Ta-substituted R3m InGaZnO4 (Ga-site fraction 4%, dopant density 4.9×10²⁰ cm⁻³), Ga/Zn layer-ordered crystal, periodic neutral dopants, pristine r2SCAN cell, no SOC
functional: DFT (r2SCAN)
remark: not checked against measurements
⟨E⟩ − E_VBM of the lowest Ta d conduction-band level: 3.74 eV
lower band edge of the lowest Ta d resonance in the conduction band, referenced to the valence band maximum: 3.68 eV
upper edge of the lowest Ta d-derived band in the conduction band, above the VBM: 3.77 eV
percent occupancy of the lowest Ta d resonant level in the conduction band: 0.0 %
share on Ta of the lowest Ta d level in the conduction band: 66 %